Calculated properties

We ran r2SCAN on r2SCAN+rVV10 geometries on a slab model of the cubic ZrO₂ (111) surface (Fm-3m, free-standing, 5 cation layers) (2 H₂O adsorbed on each surface per 45 Å² cell) (remark: the same calculation in r2SCAN+rVV10 missed its lab check; the film left that phase as it relaxed, and what it became depends on the search; the bare film was held to its symmetry) and found that its mean H₂O uptake energy per molecule, relative to the adsorbate-free film (negative if downhill) is -1.567 eV.
We ran LDA on r2SCAN+rVV10 geometries on a vacuum-separated HfO₂ (010) slab containing 6 cation planes and constructed from the non-centrosymmetric orthorhombic structure (space group Pca2_1) (c as the polar axis, uptake of 1 HF per surface in a 26 Å² cell) (remark: not checked against measurements; the bare film is only metastable) and found that its mean HF uptake energy per molecule, relative to the adsorbate-free film (negative if downhill) is -2.647 eV.
When a vacuum-separated Hf₀.₅Zr₀.₅O₂ (001) slab containing 6 cation planes and constructed from the non-centrosymmetric orthorhombic structure (space group Pca2_1) (slab with 1 O replaced per side in a 26 Å² cell (2 Cl per replaced atom), c as the polar axis, Hf planes alternating with Zr planes, positive/negative faces defined as cut) is calculated with PBEsol on r2SCAN+rVV10 geometries (remark: not checked against measurements; the film left that phase as it relaxed, and what it became depends on the search; rough, as the bare film leaves this phase), the reaction energy relative to the bare film per O replaced by 2 Cl, consuming HCl and releasing H₂O (negative if favorable) is -0.743 eV.